## stannite CdCu₂SiTe₄, beryllium-on-copper substitution, site fraction 1/8
r²SCAN results
substitution energy E_sub: 0.8 eV

## Zr₂Hf₃S₆Se₄ (P3m1), lanthanum-on-zirconium substitution (next to 6 S), site fraction 1/6
GGA-PBEsol results
remark: doubtful: it includes the strain energy of another functional's geometry
substitution energy E_sub: 1.0 eV

## Pt₅Nd (P6/mmm), yttrium-on-neodymium substitution, site fraction 1/6
MACE-MPA-0 (machine-learned potential) results
substitution energy E_sub: 0.2 eV

## Al₂Ti₆N (Fm-3m), hafnium-on-titanium substitution, site fraction 1/24
GGA-PBEsol results
substitution energy E_sub: 0.3 eV

## 15R-SiC (R3m), Mg substituting for Si (site 4 of 5), 1 in 35
GGA-PBEsol results
substitution energy E_sub: 4.6 eV

## In4Ga3As3Sb4 (P1), Se substituting for As (next to 4 In), 1 in 6
r2SCAN+D3(BJ) results
remark: doubtful
substitution energy E_sub: 0.0 eV

## pyrochlore calcium pyrotantalate, rhenium-on-calcium substitution, site fraction 1/8
PET-OMat-S (machine-learned potential) results
substitution energy E_sub: 8.3 eV

## Re₃TaS₄Te₄ (R3m), indium-on-tantalum substitution, site fraction 1/4
GGA-PBEsol results
substitution energy E_sub: 2.4 eV

## NaIBr₂ (P6₃/mmc), selenium-on-bromine substitution, site fraction 1/16
BLYP results
remark: doubtful: it includes the strain energy of another functional's geometry
substitution energy E_sub: 1.3 eV

## Pd₆BaSi₄ (P-6m2), gallium-on-silicon substitution (8-fold site), site fraction 1/12
BEEF-vdW results
substitution energy E_sub: -0.2 eV

## Y2V2O7 (Fd-3m), Mo substituting for Y, 1 in 8
HSE06 results
remark: doubtful: it includes the strain energy of another functional's geometry
substitution energy E_sub: 6.6 eV

## AlNb₂TaB₈ (P6/mmm), vanadium-on-tantalum substitution, site fraction 1/4
BEEF-vdW results
substitution energy E_sub: -0.2 eV

## ScVO₄ (scandium vanadate) (C2/c), silver-on-vanadium substitution, site fraction 1/4
optPBE-vdW results
substitution energy E_sub: 11.3 eV

## In₂ZnSr₂ (C2/m), gallium-on-zinc substitution, site fraction 1/6
vdW-DF3-opt1 results
remark: doubtful: it includes the strain energy of another functional's geometry
substitution energy E_sub: -0.4 eV

## SnTi₄PN₂ (P-6m2), zirconium-on-titanium substitution (site 2 of 2), site fraction 1/16
r2SCAN+rVV10 results
substitution energy E_sub: 0.1 eV

## VMoO₅ (vanadyl molybdate) (Cm), nitrogen-on-oxygen substitution (next to 1 Mo), site fraction 1/20
GGA-PBEsol results
substitution energy E_sub: 3.0 eV

## LaCN2F (Cmcm), Ti substituting for La, 1 in 6
r²SCAN results
substitution energy E_sub: 4.4 eV

## Sn₂AuRh (P-3m1), iron-on-rhodium substitution, site fraction 1/9
GGA-PBEsol results
substitution energy E_sub: 1.3 eV

## D022 tantalum trialuminide (I4/mmm), gold-on-tantalum substitution, site fraction 1/9
LDA results
remark: doubtful: it includes the strain energy of another functional's geometry
substitution energy E_sub: 1.4 eV

## La4Zr3O12 (R-3), N substituting for O (4-fold site), 1 in 24
GGA-PBEsol results
substitution energy E_sub: 5.5 eV

## enargite Cu₃AsS₄, tellurium-on-sulfur substitution (site 2 of 3), site fraction 1/16
PBEsol+D3 results
remark: doubtful: it includes the strain energy of another functional's geometry
substitution energy E_sub: 1.3 eV

## Ni₃RuSi₄ (R3), bismuth-on-silicon substitution (next to 6 Ni, 1 Ru and 6 Si), site fraction 1/16
HSE06 results
substitution energy E_sub: 3.5 eV

## VPtSe4, W substituting for V in a sheet, 1 in 6
PET-OMat-S (machine-learned potential) results
substitution energy E_sub: 1.3 eV

## H6PNO4 (I-42d), Si substituting for P, 1 in 4
vdW-DF-cx results
remark: doubtful: it includes the strain energy of another functional's geometry
substitution energy E_sub: 1.2 eV